Ge(111)-F surface, reaction H2(g) + F* → H* + HF(g) (exchange with a surface group; the two bonds swap partners) at a surface Ge atom, 1.25 nm² cell by HSE06-D3(BJ)//r²SCAN+rVV10 with a ωB97M-V cluster correction (remark: not checked against measurements; a state may be no true minimum) -> energy change from separated reactants to products still adsorbed on the surface -0.21 eV, desorption energy of the volatile product 0.23 eV